crystal	symmetry	case	theory	remark	defect formation energy [eV]
HfTiNi₂Ge₄ (hafnium titanium nickel germanide)	P4mm, tetragonal	neutral Ni-on-Hf antisite defect, 32-atom cell, μ_i = μ_i(pure element)	DFT (PBEsol)	-	2.53
Nb-Sn compound Nb₄Sn₃	I4/mmm, tetragonal	neutral Sn-site vacancy (14-fold site), 35-atom simulation cell, Nb-rich chemical potentials	hybrid DFT (HSE06)	doubtful: it includes the strain energy of another functional's geometry	2.20
ordered Sn₀.₁₈₇₅Si₀.₈₁₂₅	Cm, monoclinic	neutral Si-site vacancy (site 13 of 13), 48-atom simulation cell, Sn-rich chemical potentials	DFT (PBEsol)	-	3.04
TaBSe	R3̄m, rhombohedral	neutral Ta self-interstitial, 24-atom cell, μ_i = μ_i(pure element)	r²SCAN+rVV10+SOC	-	3.56
SrPd6Si4	P-6m2	neutral O interstitial, 33-atom cell, from the pure elements	DFT (r2SCAN)	-	-2.12
Ga3P2As	Pmn21	neutral P interstitial, 24-atom cell, from the pure elements	DFT (PBEsol)	-	3.10
Ta-Nb-W-Mo compound TaNbWMo	F4̄3m, cubic	neutral W-on-Mo antisite defect, 32-atom cell, μ_i = μ_i(pure element)	DFT (r2SCAN)	-	0.18
ordered Sn₀.₅Si₀.₁₂₅Ge₀.₃₇₅	Pm, monoclinic	neutral Sn-site vacancy (site 8 of 8), 32-atom cell, μ_i = μ_i(pure element)	SCAN	doubtful: it includes the strain energy of another functional's geometry	0.74
La-Pd-Zn-Al compound La₂Pd₃Zn₄Al	P4̄m2, tetragonal	neutral La-on-Pd antisite defect (8-fold site), 30-atom cell, μ_i = μ_i(pure element)	hybrid DFT (HSE06)	doubtful: it includes the strain energy of another functional's geometry	2.51
La-Mn-Ir compound La₂MnIr₃	R3̄m, rhombohedral	neutral Ir-site vacancy, 24-atom cell, μ_i = μ_i(pure element)	optB86b-vdW	doubtful: it includes the strain energy of another functional's geometry	2.58
Pb2GeBr6	P-31m	neutral Pb vacancy, 27-atom cell, from the pure elements	MS-PBEl	doubtful: it includes the strain energy of another functional's geometry	2.75
Ba-Cu-Sn compound BaCuSn	P6₃/mmc, hexagonal	neutral Sn-site vacancy, 24-atom cell, μ_i = μ_i(pure element)	WC	doubtful: it includes the strain energy of another functional's geometry	2.31
Au-Ag compound Au₃Ag₂	I4/mmm, tetragonal	neutral Ag-on-Au antisite defect (next to 8 Ag and 4 Au), 25-atom simulation cell, Ag-rich chemical potentials	hybrid DFT (HSE06)	doubtful: it includes the strain energy of another functional's geometry	-0.02
Hf-Nb-In compound HfNbIn	I4mm, tetragonal	neutral Nb-on-In antisite defect, 27-atom cell, μ_i = μ_i(pure element)	r²SCAN+D3(BJ)	-	0.15
BaAg₂InSe₄ (barium silver indium selenide)	I4̄2m, tetragonal	neutral Ba-site vacancy, 32-atom cell, μ_i = μ_i(pure element)	DFT (r2SCAN)	-	6.69
CaH₄SeO₆	C2/c, monoclinic	neutral H-site vacancy (site 1 of 2), 24-atom cell, μ_i = μ_i(pure element)	optB88-vdW	-	3.20
SrNiGa3	I4mm	neutral Ga vacancy (5-fold site), 25-atom cell, from the pure elements	r²SCAN+rVV10	doubtful: it includes the strain energy of another functional's geometry	1.51
CdHg₂S₃ (cadmium mercury sulfide)	I4̄m2, tetragonal	neutral Hg-site vacancy, 30-atom cell, μ_i = μ_i(pure element)	SevenNet-0 (machine-learned potential)	-	1.94
Nb-W-Mo compound NbW₆Mo	P4/mmm, tetragonal	neutral Mo-site vacancy, 32-atom cell, μ_i = μ_i(pure element)	vdW-DF-cx	doubtful: it includes the strain energy of another functional's geometry	4.17
Ca-Mg compound Ca₅Mg	P4/mmm, tetragonal	neutral Ca-site vacancy (site 3 of 3), 24-atom simulation cell, Ca-rich chemical potentials	TM	doubtful: it includes the strain energy of another functional's geometry	1.39
Bi2FeAlO6	R-3	neutral Al-on-Fe antisite, 40-atom cell, from the pure elements	hybrid DFT (HSE06)	not the ground state; doubtful: it includes the strain energy of another functional's geometry	-3.52
Be-Pd compound Be₁₂Pd	I4/mmm, tetragonal	neutral interstitial H, 52-atom simulation cell, Be-rich chemical potentials	vdW-DF-cx	doubtful: it includes the strain energy of another functional's geometry	1.15
Ga₄In₂PAs₅	Cm, monoclinic	neutral As-site vacancy (site 5 of 5), 36-atom cell, μ_i = μ_i(pure element)	DFT (r2SCAN)	-	3.10
Mg₂Pb₅Se₇ (magnesium lead selenide)	P1̄, triclinic	neutral Se-site vacancy (site 4 of 4), 28-atom cell, μ_i = μ_i(pure element)	optB88-vdW	doubtful: it includes the strain energy of another functional's geometry	2.57